First-principles data

GeGaBiSe in P3m1 | DFT (LDA) | volume 26.5 Å³ per atom
C8H6N2S6 in P21/c, at 1 GPa | DFT (LDA) | hole mass (harmonic mean over directions) 0.961 m_e
Ni₆RhCo in P4/mmm | DFT-r2SCAN | density of states within about 0.2 eV of the Fermi level 1.158 states/eV per atom | spin polarisation near the Fermi level -74.76 % | largest spin moment on one atom 1.936 μB
RuNiCuAl in P4mm | AM05 | density of states within about 0.2 eV of the Fermi level 0.983 states/eV per atom | mean Fermi velocity 2.904 10⁵ m/s
β-beryllium oxide, under uniaxial strain of -3% in the [100] direction | r²SCAN-L | mean electron mass 0.60 electron masses
Mg₂Cd₅STe₆ in Cm, under uniaxial strain of -2% in the [010] direction | DFT-r2SCAN | lattice constant a 32.53 Å | lattice constant b 4.462 Å | lattice constant c 6.477 Å | density 5.076 g/cm³ | mean distance to the nearest neighbour 2.720 Å | shortest distance from Cd to its first shell of neighbours 2.579 Å
PZT 50/50 (Pb₂ZrTiO₆) in P4/mmm | mBJ | hole mass (harmonic mean over directions) 0.555 m_e | median energy of the optical transitions 6.503 eV
Ni₃Co in P6₃/mmc, +2.4% (0001) biaxial strain, out-of-plane dimension fixed | DFT-r2SCAN | density of states within about 0.2 eV of the Fermi level 1.304 states/eV per atom | spin polarisation near the Fermi level -78.19 % | largest spin moment on one atom 2.104 μB | energy relative to the unstrained cell 18.70 meV/atom | mean in-plane stress, positive in tension 11.15 GPa [experiment: unstrained Ni3Co (Fm-3m): ordered moment 1.9 μB (for Co, neutron diffraction)]